{"formula": "Si(100) 2×1 with both atoms of every dimer bearing one Cl", "case": "etch step Cl(g) → Cl (on its neighbour Si), with the surface's Ge-Si (the named bond) parted (the first reaction of Cl• near the Ge-Si dimer bond of (*Si)2(*SiCl)GeCl; Ge in place of the reacting Si atom), 1.18 nm^2 surface supercell", "xc": "r2SCAN+rVV10", "remark": "its electronic state is in doubt; the etchant has already bound at the start; the path was followed in a higher electronic state; the saddle may be that of another motion", "zero-point correction to the activation barrier (from an intermediate) [eV]": -0.03}
{"formula": "amorphous SiO2 with 1.4 free OH per nm²", "case": "etch step (*O)SiF3 + HF(g) → *OH + SiF4(g) (HF breaking the last Si-O back bond; once the site has reacted with 2 HF), at the Si that starts bonded to F at 1.56, F at 1.57, F at 1.58 and O at 1.59 Å, whose 1.59 Å bond breaks, 1.45 nm² cell", "xc": "r2SCAN+rVV10", "remark": "one patch of a glass that a learned potential made; one site of one small amorphous model; the surface is metastable, as it has a lower form", "zero-point correction to the activation barrier (from the adsorbed state) [eV]": -0.10, "zero-point correction to the transition-state energy (relative to the separated reactants) [eV]": 0.00, "zero-point correction to the adsorption energy before reaction [eV]": 0.09, "zero-point correction to the reaction energy (from the separated reactants to the separated products) [eV]": 0.06}
{"formula": "2×1-reconstructed Si(001) with rebonded SB steps, otherwise H-terminated", "case": "reaction SiH3CH3(g) → SiH2CH3* + H* (dissociative adsorption; SiH2CH3 goes to the Ge atom and H to the Si atom) at two neighbouring rebonded atoms at a step's foot (bare Si and bare Ge), periodic surface cell, 4.73 nm²", "xc": "r2SCAN+rVV10", "zero-point correction to the activation barrier (from the adsorbed state) [eV]": -0.04, "zero-point correction to the transition-state energy (relative to the separated reactants) [eV]": -0.02, "zero-point correction to the adsorption energy before reaction [eV]": 0.02, "zero-point correction to the reaction energy (from the separated reactants to the product) [eV]": 0.04}